Simulation summary

amorphous TiO2 with 4.1 OH per nm², MoCl5 adsorbed on a full inhibitor layer of 3-hexyne (bound by hexyne + H* → C6H11*; 2.7 per nm²), 1.46 nm² cell
functional: r²SCAN+rVV10
remark: one patch of a glass that a learned potential made
shortest distance from the molecule's Cl to the surface's Ti: 2.94 Å
height of the precursor's Mo above the undisturbed layer's top heavy atom: -1.5 Å
net Bader charge of the adsorbed molecule: -0.62 e